{"formula": "diamond-cubic Ge", "sg": "No. 227", "case": "Ta on a lattice site (Ta_Ge), q = +1, off-site relaxation to a geometry resembling Ta_i + neighboring vacancy", "xc": "r²SCAN", "length of the 5th to 6th shortest Ta···Ge contacts among Ge atoms neighboring Ta or its site before relaxation [Å]": 2.67, "longitudinal spring constant between tantalum and its 5th through 6th nearest germanium atoms among the neighbors of its relaxed and initial positions [eV/Å²]": 5.0, "length of the 7th to 8th shortest Ta···Ge contacts among Ge atoms neighboring Ta or its site before relaxation [Å]": 3.06, "longitudinal spring constant between tantalum and its 7th through 8th nearest germanium atoms among the neighbors of its relaxed and initial positions [eV/Å²]": 1.4, "Ta–Ge distance (9th nearest Ge among the neighbors of Ta and of its original site) [Å]": 3.09, "Ta–Ge stretching force constant for the 9th nearest Ge among the neighbors of Ta and of its initial site [eV/Å²]": 1.2}